rev-vdW-DF2 gives TiN(111) with 1 ML O on the next N sites, H on 1/3 of the O, and adsorbed BCl3 (intact molecule, surface coverage 1.08 nm^-2) (remark: an idealized termination) a shortest bond from adsorbate B to surface O of 1.48 Å.
rev-vdW-DF2 predicts that BMe3 adsorbed on Ir(111), with a quarter layer of O in fcc hollows (2×2) (intact molecule, surface coverage 0.98 nm^-2) has a shortest bond from adsorbate B to surface O of 1.65 Å.